Computed values

Crystal  System  Theory  Remark  Ir–C distance in the transition state, breaking bond [angstrom]  r(C···O) of the newly forming bond in the transition structure [angstrom]  Magnitude of the TS imaginary frequency with the slab atoms held fixed [1/cm]  q_ads(TS), net Bader charge [e]  ZPE correction to Ea,fwd [eV]
reaction Ir(EtCp)(cod)* + O* → Ir(cod)* + cyclo[C(CH2CH3)(O)CHCHCHCH]* on Ir(111)  cod: 1,5-cyclooctadiene  rev-vdW-DF2  DFT didn't follow the whole path  2.27  3.70  39  -0.60  -0.09